1. M-phase (P21/c) Hf$_{0.5}$Zr$_{0.5}$O$_{2}$ (011) film with 8 layers of metal ions and vacuum on both sides, Hf and Zr in alternate planes, with 1 HF taken up on each face per 38 Å² cell: r2SCAN+rVV10 (remark: not checked against measurements; sensitive to the arrangement of H) Δd_1,2/d$_{bulk}$ (cation layers counted from the higher-vacuum-level face) -8.0 %, Δd_2,3/d$_{bulk}$ (cation layers counted from the higher-vacuum-level face) 2.9 %, Δd_3,4/d$_{bulk}$ (cation layers counted from the higher-vacuum-level face) -1.3 %, Δd_4,5/d$_{bulk}$ (cation layers counted from the higher-vacuum-level face) 1.0 %, Δd_5,6/d$_{bulk}$ (cation layers counted from the higher-vacuum-level face) -1.2 %, Δd_6,7/d$_{bulk}$ (cation layers counted from the higher-vacuum-level face) 2.8 %